Computed values

| crystal | symmetry | method | result |
|---|---|---|---|
| SrCu2GeS4 | I-42m, tetragonal | PBEsol | modulus of rigidity (Hill average) 18.77 GPa; VRH Young's modulus 51.13 GPa; C11 119.0 GPa; C12 80.47 GPa; C13 57.94 GPa |
| MgZn2Hg2Te5 | Imm2, orthorhombic | PET-OMat-S (machine-learned potential) | modulus of rigidity (Hill average) 15.85 GPa; VRH Young's modulus 41.55 GPa; ν_VRH 0.311; isotropic aggregate VP 3.115 km s⁻¹; polycrystalline transverse sound velocity 1.633 km s⁻¹; Debye characteristic temperature from elastic data 168.9 K |